DFT results

compound; space group; case; theory; remark; result
diamond cubic Si; Fd-3m; Co on Si's site, charge -2, spin 3/2, about Td symmetry; HSE; sensitive to the k-mesh; "N↑ − N↓ summed over all Co atoms 2.34 electrons; N↑ − N↓ summed over all Si atoms 0.66 electrons"
fragmentation of adsorbed SiCl3CH3 into CH3 and SiCl3 adspecies on Si-terminated TiSi2(111), Strukturbericht C54; -; -; r2SCAN+rVV10//rev-vdW-DF2; not checked against measurements; reaction energy for separately adsorbed reactants and products -0.11 eV
pristine TiN(100) against an amorphous SiO2 surface carrying 4.1 OH groups per nm²; -; "initial uptake of bis(cyclopentadienyl)ruthenium after the inhibitor pyridine (100 Pa; a full layer wherever it stays), under 10 Pa of precursor"; transition-state theory on optB88-vdW//r2SCAN+rVV10 (no better than guessing on published processes); "r2SCAN+rVV10 missed its lab check on sticking probabilities; first steps on ideal surfaces, not a film's selectivity; one patch of a glass that a learned potential made; the slab has a lower form; this approach missed its lab check on selectivity; uptake on TiN(100) may be too low"; "decades of uptake selectivity, TiN(100) over SiO2, at 150 °C -29.7; decades of uptake selectivity, TiN(100) over SiO2, at 250 °C -24.8; decades of uptake selectivity, TiN(100) over SiO2, at 350 °C -21.5"
adsorbate-free Ru(0001); -; "Cl atom (in ClSi; bonded to Si) of reacted Si2Cl6 (split into ClSi (on Ru), 3 × Cl (on Ru) and Cl2Si (on Ru)), surface concentration Γ = 0.99 nm⁻²"; r2SCAN ΔSCF on r2SCAN+rVV10 geometries; "not checked against measurements; other products may be lower"; "BE(Cl 2p3/2) + Φ(adsorbate-free surface) − BE(Cl 2p3/2, Cl bonded to Si in Si2Cl6 gas) -2.14 eV; initial-state contribution to the chlorine 2p3/2 chemical shift from chlorine bonded to silicon in Si2Cl6 vapour, corrected by adding the adsorbate-free substrate's work function 0.10 eV; core-hole screening part of the Cl 2p3/2 CLS relative to Cl bonded to Si in an isolated Si2Cl6 molecule, with the pre-adsorption surface work function added to the binding energy -2.24 eV"
electron-induced dipolar dissociation of gaseous SiHF3 into H⁻ and SiF3⁺; -; -; CCSD(T)//ωB97X-D3(BJ); not checked against measurements; Eth (thermochemical, 0 K) 12.65 eV
HCl adsorption complex on clean Cu(100); -; coverage 0.99 × 10¹⁴ cm⁻², molecular state; r2SCAN+rVV10; "this method missed its lab check; at best metastable, as a reacted form is lower in r2SCAN+rVV10"; energy of adsorption, negative when adsorption is favorable -0.30 eV
rutile TiO2 with 1 Zr for Ti in 8 formula units; -; (001) film at 0% biaxial strain, space group C2/m, the ideal rutile cell's axes a ≤ b, single domain at 0 K and fixed strain; r2SCAN+rVV10 with PBEsol's Born charges and ε∞; "this method missed its lab check; undoped rutile TiO2 comes out much too soft"; "directionally averaged static relative permittivity εr 189; total (electronic + ionic) out-of-plane dielectric constant 244; static dielectric constant along a 162; static dielectric constant along b 162; static permittivity parallel to the c axis 244"
complex of added H and an N dangling bond (two Si nearest neighbors) in the vicinity of the Si3N4/Si(001) interface; -; 4.2 Å from interface 2 on the amorphous Si3N4 side; HISS; "one site in one model; a lower structure may be missing; not checked against measurements"; passivation reaction energy ΔEr (products minus reactants, H2 molecules as the atom reservoir, EF at mid-gap of Si) -1.82 eV
reaction Ir(EtCp)(cod)* → Ir(cod)* + (EtCp)* on Ir(211); -; cod: 1,5-cyclooctadiene; harmonic transition-state theory on RPBE//rev-vdW-DF2; -; "base-10 logarithm of the forward reaction rate constant in s⁻¹ at 200 °C 12.1; base-10 logarithm of the forward reaction rate constant in s⁻¹ at 300 °C 12.4; base-10 logarithm of the forward reaction rate constant in s⁻¹ at 400 °C 12.7; log10 of the reverse rate constant in s⁻¹ at 300 °C, per site at unit coverages -11.5; log10 of the reaction probability per gas-surface collision at 300 °C -2.2"
(001)-oriented polar orthorhombic Hf0.5Zr0.5O2 (space group Pca2_1) between short-circuited titanium-terminated TiN(111) electrodes; -; 8 cation planes thick, ordered alloy, at -2% biaxial strain, rock-salt TiN strained to fit the film, abrupt single-domain model, polarization counted from cubic fluorite; PBEsol on r2SCAN+rVV10 geometries; the same calculation in HSE06 missed its lab check; "electron barrier height for polarization directed away from the interface 0.88 eV; electron SBH at the interface on the head side of the polarization vector 0.51 eV; depth of the valence-band maximum below the electrode Fermi level (P away from the interface) 3.17 eV; Schottky barrier for holes ΦBp (P toward the contact) 3.54 eV"
C2H2_ad → CHC_ad + H_ad on PtSi (011) (Si-terminated, axes b < a < c); -; -; harmonic transition-state theory on RPBE//rev-vdW-DF2; -; "base-10 logarithm of the forward reaction rate constant in s⁻¹ at 200 °C -6.8; base-10 logarithm of the forward reaction rate constant in s⁻¹ at 300 °C -3.1; base-10 logarithm of the forward reaction rate constant in s⁻¹ at 400 °C -0.4; log10 of the reverse rate constant in s⁻¹ at 300 °C, per site at unit coverages -0.5; log10 of the reaction probability per gas-surface collision at 300 °C -4.1"
amorphous mixed oxide of indium, gallium and zinc in the atomic proportions 3:1:2; -; "In atom (neighbours O at 2.09, 2.10, 2.16, 2.17, 2.37 and 2.41 Å; nearest metal Ga at 3.14 Å; 2.84 Å from the defect) at interstitial H (charge +1; as a hydroxyl; nearest metals Ga at 2.7 Å, In at 2.8 Å, In at 2.8 Å, In at 2.8 Å and Zn at 2.9 Å)"; r2SCAN ΔSCF; "not checked against measurements; a learned potential made the glass; includes a lasting rearrangement of the glass; without the cell's charged background, about 0.2 eV higher per unit of positive charge"; In 3d core-level binding energy shift relative to the In average in the defect-free film 0.24 eV
asymmetric 27.8° grain boundary (2 -8 7)/(-10 4 1) (Σ13) in CsCl-type NiAl; -; -; r²SCAN; -; "Vxs/A 0.29 Å; smallest distance between two Al atoms 2.50 Å; shortest aluminum-nickel distance 2.29 Å; smallest distance between two Ni atoms 2.37 Å"
InGaZnO4 (R3m) with Sc on 25% of the In sites (3.1×10²¹ cm⁻³); -; crystal with Ga and Zn in separate layers, periodic array of neutral dopants, at the undoped r2SCAN lattice, no spin-orbit coupling; r²SCAN; the same calculation in HSE06 missed its lab check; calculated doping-induced change in the separation of the host-like conduction and valence band edges 0.286 eV
zinc blende Al0.67Sc0.33N with O on 12.5% of the anion sites and compensating vacancies on 4.17% of the cation sites; -; stress-free, one quasi-random Al30Sc16N42O6 cell; GGA-PBEsol; not checked against measurements; energy difference from the wurtzite phase, E − E_wurtzite 106.6 meV per formula unit
NO adsorption complex on clean Rh(111); -; coverage 1.01 × 10¹⁴ cm⁻², molecular state; r2SCAN+rVV10; -; "slab deformation energy 0.17 eV; energy cost of distorting the adsorbate from its free geometry to its adsorbed geometry 0.14 eV; interaction term of the adsorption energy, with adsorbate and surface in their deformed geometries -3.00 eV; nonlocal dispersion contribution to the adsorption energy -0.18 eV; change in zero-point vibrational energy on adsorption 0.07 eV; ω_max of the adsorbate (harmonic) 1528 cm^-1"
hexagonal ZrB2; P6/mmm; AlB2 structure, sheared on the (10-11) plane in the [-12-10] direction, all other stresses zero; r²SCAN; -; τ_true at shear strain γ = 29.8% 7.41 GPa
an extra Pb atom in amorphous SiO2; -; Fermi level at mid-gap; HSE06 on r2SCAN geometries; "not checked against measurements; a learned potential made the glass"; ground-state charge state 1 e
an extra Al atom in amorphous TeO2; -; mean over cells' lowest sites; PBEsol on r2SCAN geometries; "not checked against measurements; a learned potential made the glass; a charge between them is left out, as it didn't stay on the guest"; E(3+/1+) - E_VBM 1.60 eV
Al(CH2CHCH2)(C2H5)* → Al(C2H5)* + CH2CHCH2* on Al/Rh-terminated RhAl(110); -; -; harmonic transition-state theory on optB88-vdW//rev-vdW-DF2; the same calculation in rev-vdW-DF2 missed its lab check on barriers; log10 of the reverse rate constant in s⁻¹ at 300 °C, per site at unit coverages 7.5
wurtzite InN; P63mc; As on In's site, charge +2, no free-carrier scattering, 1e20 defects/cm³; r2SCAN + T-matrix and Boltzmann transport; "this method missed its lab check on dopants that give free carriers; the defect's scattering is probably a little low"; "mean phonon-defect scattering rate τ⁻¹ at a frequency of 0.5 THz 0.011 ns⁻¹; mean phonon-defect scattering rate τ⁻¹ at a frequency of 1 THz 0.19 ns⁻¹; mean phonon-defect scattering rate τ⁻¹ at a frequency of 1.5 THz 1.1 ns⁻¹; mean phonon-defect scattering rate τ⁻¹ at a frequency of 2 THz 4.4 ns⁻¹; mean phonon-defect scattering rate τ⁻¹ at a frequency of 3 THz 41 ns⁻¹; mean phonon-defect scattering rate τ⁻¹ at a frequency of 4 THz 66 ns⁻¹"
amorphous mixed oxide of indium, gallium and zinc in the atomic proportions 5:1:6; -; "Zn atom (neighbours O at 1.94, 1.97, 2.07 and 2.42 Å; H at 1.64 Å; nearest metal Zn at 2.93 Å; 1.64 Å from the defect) at an O vacancy holding one H (charge +1; as H on metal; the missing O was bonded to 1 In and 3 Zn; nearest metals Zn at 1.8 Å, In at 2.1 Å, Zn at 2.4 Å, Zn at 2.4 Å and In at 3.6 Å)"; r²SCAN; "not checked against measurements; a learned potential made the glass; without the cell's charged background, about 0.2 eV higher per unit of positive charge; with the core hole its sign may differ"; "initial-state ΔBE(Zn 1s) vs. the Zn mean in the defect-free film 0.36 eV; ΔEB(Zn 1s, initial state) with respect to the same site in the defect-free cell 0.70 eV"
a shorted capacitor of polar (Pca21) Hf0.5Zr0.5O2 (111) between Pd(111) electrodes; -; 6 cation planes thick, ordered alloy, fcc Pd strained to fit the film, abrupt single-domain model, polarization counted from cubic fluorite, at the interface that the polarization points toward; r2SCAN+rVV10; not checked against measurements; "area-normalised count of contacts from film hafnium to electrode palladium 13.3 per nm²; shortest distance from a film hafnium atom to an electrode palladium atom 2.87 Å; mean interfacial bond length between film Hf and electrode Pd 3.25 Å"
oxidative reaction of H2O2 with the Ge–H bond of GeH(SiH3)(OH)–H (a molecular model of SiGe) in aqueous medium; -; oxidation in a single elementary step, 1 molar etchant, 3 more waters included explicitly; ωB97M-V/SMD//B3LYP-D4; this method missed its lab check; "electronic energy ΔE of the prereaction complex referenced to the free reactants -31.9 kJ mol⁻¹; electronic energy of the product complex relative to the isolated reactants -423.2 kJ mol⁻¹"
Al(C2H5)2Cl adsorbed on Al-terminated Al3Ta(110); -; -; optB88-vdW//rev-vdW-DF2; "the same calculation in rev-vdW-DF2 missed its lab check; some starts fell apart, so it may be short-lived"; "Ead (negative = bound) -1.69 eV; formation energy relative to Al(s), CH4(g), HCl(g) and H2(g) -0.19 eV"
Si52N56H16 model of Si-rich a-SiN:H with 13% hydrogen content; -; reaction Si-N + H2O → Si-OH + H-N of one molecule with one Si-N bond, at one 1.81 Å bond picked for a low product, with the attacked Si bonded to 1 H, 2 N and 1 Si, and the leaving N to 3 Si at angles of 107° and 133° to the bond; rev-vdW-DF2 on r2SCAN+rVV10 geometries; "barely checked against measurements; the glass is a bond-switching model; probably about 0.2 eV too low, to judge by coupled cluster on molecules; includes a lasting rearrangement of the glass"; ETS (vs. free gas + empty glass) 0.73 eV
dissociative electron ionisation of an isolated SnOCl2 molecule into SnCl2⁺, atomic oxygen and 2 outgoing electrons; -; -; B2GP-PLYP-D3(BJ)//ωB97X-D3(BJ); not checked against measurements; Eth (thermochemical, 0 K) 12.23 eV
singly charged CH3N4 cation in the aqueous phase; -; "singlet, protonated at ring N ×2; ligand, in any protonation state: tetrazolate"; ωB97M-V/SMD//B3LYP-D4 with no outer waters; -; "most negative donor atom charge (IAO) -0.17 e; q_IAO(most positive H) 0.423 e"
SiO2 on Si0.75Ge0.25(001) strained to Si; -; Si dangling bond (backed by two Si and one Ge, a model of the Pb1 centre) near the interface, 1.0 Å into the Si0.75Ge0.25 from interface 1, total charge 0, reaction: Si• + HCl → Si-Cl + H; HISS; "one path at one site in one model; a route with other bond changes is lower; not checked against measurements"; saddle-point energy relative to the neutral dangling bond and HCl at infinite separation 1.91 eV
Ir(110)/wz-AlN(0001)/Ir(110) heterostructure under short-circuit conditions; -; monodomain ferroelectric 8 cation layers thick, fcc Ir constrained to its in-plane lattice, abrupt interfaces; TASK on r2SCAN+rVV10 geometries; not checked against measurements; E⊥ in the film (normal to the film plane, negative if opposing P) -3.3 MV/cm
c-BN; -; interstitial H atom neighboring a missing N atom, charge 0, atom: B with 1 H at 1.11 Å and 3 N at 1.54 Å, 1.1 Å from the defect; r2SCAN ΔSCF; such values missed their lab check, which had only other elements; "B 1s core-level shift relative to the perfect crystal -2.53 eV; initial-state contribution to the B 1s core-level shift relative to the perfect crystal -2.34 eV; final-state contribution to the B 1s core-level shift relative to the perfect crystal -0.19 eV"
a-HfO2 with an OH site density of 6.7 sites/nm²; -; reaction Ru(tmm)(CO)3 → Ru(tmm)(CO)2* + CO (Ru(tmm)(CO)3 = tricarbonyl(trimethylenemethane)ruthenium), supercell area 1.19 nm², p_gas = 10 Pa; transition-state theory on HSE06-D3(BJ)//r2SCAN+rVV10; "not checked against measurements; one patch of a glass that a learned potential made; with estimated vibrations"; "Arrhenius desorption energy E_des of the gaseous product, T = 250 °C 0.28 eV; decadic logarithm of the rate constant for release of the gaseous product from the surface in s⁻¹ at 250 °C 11.2"